Simulation summary

Crystal & Case & Method & Remark & Arrhenius activation energy of molecular desorption (250 °C) [eV] & Log10 of the rate constant of molecular desorption in s⁻¹ (150 °C) & Log10 of the rate constant of molecular desorption in s⁻¹ (250 °C) & Log10 of the rate constant of molecular desorption in s⁻¹ (350 °C) & Log10 of the rate constant of molecular desorption in s⁻¹ (450 °C) \\
\hline
amorphous SiO$_2$ with adsorbed O-Ru(EtCp)* (OH density 4.1 per nm²) from the reaction of Ru(EtCp)(NC4H4) with O-H* that releases pyrrole (C4H4NH) & H2 adsorbed, 1.45 nm² supercell & transition-state theory on ωB97M-V//r2SCAN+rVV10 & not checked against measurements; one patch of a glass that a learned potential made; the precursor's own reaction is doubtful; the slab has a lower form & 0.35 & 11.0 & 11.8 & 12.3 & 12.7 \\